Simulation summary

amorphous InGaAlO$_{x}$ (In:Ga:Al = 80:11:9) by r2SCAN (remark: a learned potential made the glass) => zero-frequency dielectric constant 15.0
amorphous silicon aluminum boron oxynitride (Si$_{0.52}$Al$_{0.34}$B$_{0.14}$O$_{0.79}$N$_{0.647}$) by r2SCAN (remark: a learned potential made the glass) => zero-frequency dielectric constant 6.92
amorphous In$_{0.8}$Zr$_{0.12}$Hf$_{0.08}$O$_{x}$ by r2SCAN (remark: a learned potential made the glass) => zero-frequency dielectric constant 18.6
amorphous In$_{0.53}$Ga$_{0.37}$Zr$_{0.1}$O$_{x}$ by r2SCAN (remark: a learned potential made the glass) => zero-frequency dielectric constant 15.3
amorphous Ta$_{0.52}$Ba$_{0.25}$Sc$_{0.15}$Si$_{0.08}$O$_{x}$ by r2SCAN (remark: a learned potential made the glass) => zero-frequency dielectric constant 15.8
amorphous tin indium gallium oxide (In/(Sn+In+Ga) = 0.27, Ga/(Sn+In+Ga) = 0.26) by r2SCAN (remark: a learned potential made the glass) => zero-frequency dielectric constant 14.1
amorphous SiNH (atomic ratio Si:N:H = 47:18:35, mass density 2.247 g cm⁻³) by r2SCAN (remark: a learned potential made the glass) => zero-frequency dielectric constant 9.76
amorphous silicon barium oxynitride (Si$_{0.85}$Ba$_{0.15}$O$_{0.705}$N$_{0.763}$) by r2SCAN (remark: a learned potential made the glass) => zero-frequency dielectric constant 7.79
amorphous Si$_{0.65}$Ba$_{0.35}$O$_{x}$ by r2SCAN (remark: a learned potential made the glass) => zero-frequency dielectric constant 8.43
amorphous zirconium hafnium oxynitride (Zr$_{0.66}$Hf$_{0.34}$ON$_{0.667}$) by r2SCAN (remark: a learned potential made the glass) => zero-frequency dielectric constant 26.6
amorphous Sn$_{0.69}$In$_{0.22}$Si$_{0.09}$O$_{x}$ by r2SCAN (remark: a learned potential made the glass) => zero-frequency dielectric constant 14.5
amorphous silicon barium oxynitride (Si$_{0.9}$Ba$_{0.1}$O$_{0.671}$N$_{0.82}$) by r2SCAN (remark: a learned potential made the glass) => zero-frequency dielectric constant 7.81
amorphous Al$_{0.37}$Si$_{0.34}$P$_{0.29}$O$_{x}$ by r2SCAN (remark: a learned potential made the glass) => zero-frequency dielectric constant 4.33
amorphous Se$_{0.45}$Sb$_{0.19}$Ge$_{0.18}$Te$_{0.18}$ by r2SCAN (remark: a learned potential made the glass) => zero-frequency dielectric constant 19.3
amorphous In$_{0.78}$Al$_{0.12}$Sn$_{0.1}$O$_{x}$ by r2SCAN (remark: a learned potential made the glass) => zero-frequency dielectric constant 15.2
amorphous Se$_{0.59}$As$_{0.41}$ by r2SCAN (remark: a learned potential made the glass) => zero-frequency dielectric constant 11.9
amorphous Zr64Sr21La15 oxide by r2SCAN (remark: a learned potential made the glass) => zero-frequency dielectric constant 19.7
amorphous Ti44La22Si20Hf14 oxide by r2SCAN (remark: a learned potential made the glass) => zero-frequency dielectric constant 17.9
amorphous Si52Ba35Zr13 oxynitride with 14% N by r2SCAN (remark: a learned potential made the glass) => zero-frequency dielectric constant 11.3
amorphous Al54Y24Si17B5 oxide by r2SCAN (remark: a learned potential made the glass) => zero-frequency dielectric constant 9.82
amorphous As31Ge31S38 by r2SCAN (remark: a learned potential made the glass) => zero-frequency dielectric constant 12.2
amorphous hafnium aluminum oxynitride (Hf$_{0.77}$Al$_{0.23}$O$_{1.394}$N$_{0.327}$) by r2SCAN (remark: a learned potential made the glass) => zero-frequency dielectric constant 18.3
amorphous Hf$_{0.72}$Sr$_{0.13}$Ti$_{0.08}$Al$_{0.07}$O$_{x}$ by r2SCAN (remark: a learned potential made the glass) => zero-frequency dielectric constant 18.0
amorphous Si$_{0.49}$B$_{0.21}$Sr$_{0.15}$Ti$_{0.15}$O$_{x}$ by r2SCAN (remark: a learned potential made the glass) => zero-frequency dielectric constant 6.98
amorphous Ge$_{0.55}$Ta$_{0.45}$O$_{x}$ by r2SCAN (remark: a learned potential made the glass) => zero-frequency dielectric constant 12.3
amorphous LaAlO$_{x}$ (La:Al = 83:17) by r2SCAN (remark: a learned potential made the glass) => zero-frequency dielectric constant 23.6
amorphous Hf$_{0.52}$Ta$_{0.48}$O$_{x}$ by r2SCAN (remark: a learned potential made the glass) => zero-frequency dielectric constant 20.6
amorphous Ta$_{0.6}$Si$_{0.22}$Ti$_{0.18}$O$_{x}$ by r2SCAN (remark: a learned potential made the glass) => zero-frequency dielectric constant 14.1
amorphous As45Si16Se39 by r2SCAN (remark: a learned potential made the glass) => zero-frequency dielectric constant 9.56
amorphous Ta$_{0.46}$Ti$_{0.31}$W$_{0.23}$O$_{x}$ by r2SCAN (remark: a learned potential made the glass) => zero-frequency dielectric constant 17.1
amorphous Al$_{0.5}$Zr$_{0.5}$O$_{x}$ by r2SCAN (remark: a learned potential made the glass) => zero-frequency dielectric constant 15.9
amorphous Hf$_{0.65}$Nb$_{0.35}$O$_{x}$ by r2SCAN (remark: a learned potential made the glass) => zero-frequency dielectric constant 21.0